Computed values

With HSE06, we obtain for a complex of a Mg atom occupying a Si lattice site and the Cu interstitial (Mg_Si–Cu_i) in α-quartz silicon dioxide (P3_221, #154) (charge +2, spin 3/2, about C1 symmetry, nucleus: Cu with 3 O at 1.85 to 1.94 Å, part of the defect, 3.95 Å from the atom with the most spin) (remark: transition-metal guests' couplings missed their lab check; much of the isotropic part may be the PAW potential's error; the orbital term is left out, and may be large) an isotropic ⁶³Cu hyperfine coupling a of -54.5 MHz.

Calculations on C on O's site next to interstitial Cu in monoclinic HfO2 (P21/c) (charge 0, spin 1/2, on the O site with 4 Hf at a mean 2.20 Å, about C1 symmetry, nucleus: Cu with 1 C at 1.87 Å, 2 O at 1.91 to 1.98 Å and 3 Hf at 2.59 to 2.72 Å, part of the defect, 1.87 Å from the atom with the most spin) with HSE06 (remark: transition-metal guests' couplings missed their lab check; much of the isotropic part may be the PAW potential's error; the orbital term is left out, and may be large) yield an isotropic ⁶³Cu hyperfine coupling a of -119 MHz.

With DD-PBE0 on HSE06 geometries, we obtain for a complex of a Ca atom occupying an Al lattice site and the Cu interstitial (Ca_Al–Cu_i) in α-aluminum oxide (R-3c, #167) (charge +1, spin 1/2, about C1 symmetry, nucleus: Cu with 6 O at 1.86 to 2.03 Å and 2 Al at 2.23 to 2.27 Å, part of the defect and with the most spin) (remark: transition-metal guests' couplings missed their lab check; much of the isotropic part may be the PAW potential's error; the orbital term is left out, and may be large) an isotropic ⁶³Cu hyperfine coupling a of -214 MHz.